DFT results

LAK on r2SCAN geometries gives an O atom (bonded to 3 In and 1 Ga; 3.44 Å from the defect) at an O vacancy (charge 0; the missing O was bonded to 1 In, 1 Ga and 1 Zn; nearest metals Ga at 1.6 Å, In at 1.6 Å, Zn at 2.0 Å, In at 3.3 Å and Zn at 3.4 Å) in amorphous In-Ga-Zn-O (In:Ga:Zn = 2:1:2) (remark: such values missed their lab check; a learned potential made the glass) a ¹⁷O NMR quadrupolar coupling parameter C_Q of 2.41 MHz.
optB86b-vdW predicts that a bilayer of boron phosphide on MoSSe (S-Mo-Se from the bottom) in AbA Bc stacking (atomic planes listed from the bottom, A/B/C for anions, layers strained to share one in-plane unit cell) (remark: not checked against measurements; sensitive to the choice of valence shells) has a d_int (distance between the layers' facing atomic planes) of 3.349 angstrom.
transition-state theory on r2SCAN+rVV10 with PBEsol's prefactor gives a single Ag atom adsorbed on Mo(100) (remark: this method missed its lab check on barriers; the slab's magnetism may be an artefact) a rate constant k_hop(25 °C) per path, second easiest direction of 12000 s⁻¹, a rate constant k_hop(100 °C) per path, second easiest direction of 550000 s⁻¹, a rate constant k_hop(250 °C) per path, second easiest direction of 4.2e+07 s⁻¹ and a rate constant k_hop(400 °C) per path, second easiest direction of 4.6e+08 s⁻¹.
rev-vdW-DF2 gives the reaction Ru(cymene)(tmm)* → Ru(cymene)* + tmm* on Ru(0001) precovered with 7.5 NH per nm² (1.59 nm² cell, cymene: p-cymene, tmm: trimethylenemethane) (remark: this method missed its lab check on clean surfaces' barriers; the layer has a lower arrangement that the search missed; the layer rearranges into a lower form than its reference; only an estimate, as no saddle converged) an activation energy (Ea) relative to the adsorbed reactant state of 2.59 eV and an ETS relative to the gas-phase reactant of 1.63 eV.
r2SCAN+rVV10 gives an N atom (in C6H18N3Zr; bonded to 2 C and Zr; accepting an H bond from N; one of 3 alike) of the adsorbed product of the step N-H* + Zr(NMe2)4 → N-Zr(NMe2)3* + HNMe2 on TiN(111), with a full layer of NH in the places of the next N (coverage 1.08 per nm²) (remark: an idealized termination; the product may have lower forms) a smallest bond length d(N–C) of 1.44 angstrom, a maximum bond distance r_max(N–C) of 1.45 angstrom, a bonded N–Zr distance of 2.13 angstrom, a H···A distance as acceptor A in N–H···A of 2.04 angstrom and a vertical offset Δz from the highest non-H atom of the pre-adsorption surface of 2.7 angstrom.
HISS gives the Cl–Sn complex (Cl_i–Sn_Si) in silicon (spin-polarized, total moment 0 μB at charge state +1 and 1 μB at charge state 0) (remark: the pair isn't bound at some charges; such values missed their lab check) an E_rel (q = +1, from the q = 0 geometry) of 0.25 eV.
hybrid DFT (HSE06) gives the Mg–Li complex (MgGa–LiGa) in gallium nitride (spin-polarized, total moment 1 μB at charge state 0 and 2 μB at charge state -1, not the lowest-energy structure but a metastable one at charge state 0) (remark: may be a broken-symmetry spin state; such energies were too low in their lab check) a vertical transition energy for radiative electron capture, initial charge state 0 of 2.20 eV and a vertical excitation energy from the VBM to the defect level, initial charge state 0 of 1.01 eV.
r2SCAN on HSE06 geometries gives Ru at an interstitial site (Ru_i) in alpha-alumina (space group R-3c, No. 167) (charge -1, spin 1/2, about C1 symmetry, nucleus: Al with 6 O at 1.80 to 1.99 Å, 4.55 Å from the atom with the most spin) (remark: this charge is never the stable one; the isotropic part lacks core polarization) an a_iso(²⁷Al) of 35.3 MHz and a b(²⁷Al) = (A∥ − A_iso)/2 of 1.82 MHz.
r2SCAN-D4//ωB97X-D3(BJ) predicts that the gas-phase ion-pair formation e⁻ + Ni(OH)(dmap) → Ni(OH)⁻ + dmap⁺ (rearranged) + e⁻ (dmap: 1-dimethylamino-2-propoxo) (remark: not checked against measurements; a ground state's spin is unsure) has an Eth (thermochemical, 0 K) of 7.92 eV.
DFT (PBEsol) gives an ordered alloy with Al on 1 of 16 Ge sites in Ge (space group Fd-3m) (neutral Ge15Al cell of symmetry F-43m, in shear on (111) along [11-2], other stresses relaxed) a τ_true(γ = 21%) of 4.54 GPa, a τ_true(γ = 24.5%) of 4.61 GPa, a τ_true(γ = 28%) of 4.57 GPa and a τ_true(γ = 31.5%) of 4.35 GPa.
r2SCAN+rVV10 gives a regular bond between Hf and O near the interface of amorphous HfO2 on monolayer WS2 (2.2 Å into the amorphous HfO2 from interface 1, total charge 0, reaction: Hf-O + HF → Hf-F + H-O) (remark: one path at one site in one model; a doubtful saddle; no saddle lies above both ends; not checked against measurements) a transition-state energy relative to the isolated neutral site and gas-phase HF of 0.11 eV.
ωB97M-V/SMD//B3LYP-D4 gives the third transition state in the aqueous cleavage of the Si-Si bond of Si(OH)3-SiH2PH2 (a cluster model of phosphorus-doped silicon) by HF (3 further explicit waters, etchant at 1 mol/L, associative path; at this point: H transfer) an IAO-derived charge of the silicon center of 2.00 e and a q_IAO(leaving Si) of -0.05 e.